crystal; case; method; remark; intrinsic coercive field from max. dE/dP along the path, forward switching [MV/cm]; intrinsic switching field from the maximum slope of the energy path, backward [MV/cm]
polar orthorhombic (Pca21) Hf0.5Zr0.5O2 with Gd on 3.12% of the cation sites, Ga on 3.12% of the cation sites and compensating vacancies on 1.56% of the O sites; stress-free, one quasi-random Hf15Zr15GdGaO63 cell, uniform polarization reversal with oxygen crossing the cation planes, through Pbcm; r²SCAN+rVV10; "this method missed its lab check; real films switch at far lower fields"; 15.2; 14.4
charge-compensated Gd/Ga co-doped polar orthorhombic ZrO2 (Pca2_1) with Gd on 3.12% and Ga on 3.12% of cation sites and vacancies on 1.56% of O sites; stress-free, one Zr30GdGaO63 SQS, homogeneous ferroelectric reversal along the tetragonal-mediated path; r²SCAN+rVV10; "this method missed its lab check; real films switch at far lower fields"; 6.4; 5.4
polar o-phase of Hf0.5Zr0.5O2 (Pca2_1) with Ge substituting 3.12% of the cations and 1.56% of the O sites left vacant without charge compensation; fully relaxed, one Zr16Hf15GeO63 SQS, uniform shift-across (SA) switching path through Pbcm, O passing through the cation planes; r²SCAN+rVV10; "this method missed its lab check; real films switch at far lower fields"; 14.5; 14.4
Ga-doped wurtzite Al0.67Sc0.33N with Ga on 16.7% of cation sites; (0001) thin film, in-plane biaxial strain -1%, one Al24Sc16Ga8N48 quasirandom supercell, homogeneous ferroelectric switching along the path through the planar h-BN-like configuration; r²SCAN+rVV10; "this method missed its lab check; real films switch at far lower fields"; 27.5; 27.6
calcium-doped HfO2 in the polar Pca2_1 phase, Ca on 3.12% of cation sites with compensating V_O on 1.56% of O sites; (001) film, -1% biaxial strain, Hf31CaO63 SQS cell, homogeneous polarization switching via the tetragonal phase; LDA; "the same calculation in r2SCAN+rVV10 missed its lab check; real films switch at far lower fields"; 13.8; 11.8
Sn-substituted Pca2₁ ZrO2, 12.5% of cation sites; stress-free, one Zr28Sn4O64 SQS, homogeneous ferroelectric reversal along the tetragonal-mediated path; r²SCAN+rVV10; "this method missed its lab check; real films switch at far lower fields"; 8.5; 11.3
Ce-substituted Pca2₁ ZrO2, 18.8% of cation sites; unstressed, a single quasi-random Zr26Ce6O64 supercell, uniform P reversal in which polar and spacer layers trade places; LDA; "the same calculation in r2SCAN+rVV10 missed its lab check; real films switch at far lower fields"; 8.0; 7.3
Sc/Ta co-substituted Pca2₁ Hf0.5Zr0.5O2 (Sc on 6.25% of cation sites, Ta on 6.25% of cation sites); stress-free, one Hf14Zr14Sc2Ta2O64 SQS, homogeneous ferroelectric reversal along the tetragonal-mediated path; r²SCAN+rVV10; "this method missed its lab check; real films switch at far lower fields"; 14.2; 15.4